{"compound": "La₃SnO", "space_group": "P1̄, #2", "method": "r2SCAN+rVV10", "K_0 [GPa]": 45}
{"compound": "BaMg₃Pt", "space_group": "Pm3̄m, #221", "method": "r2SCAN meta-GGA", "volume [Å³/atom]": 27}